the reaction cyclo[CH(SiH3)CHCHCHCH]* → (Cp)* + SiH3* on Ni-terminated δ-Ni2Si(100) (axes b < a < c) | rev-vdW-DF2 (remark: it probably has a faster way to split) | Si-C bond length in the transition state (breaking bond) 2.83 angstrom | transition-state imaginary-mode wavenumber with immobile slab atoms, sign dropped 163 cm-1 | net charge on the adsorbate at the saddle point (Bader partitioning) -0.05 e | ZPE(TS) − ZPE(reactant state) -0.07 eV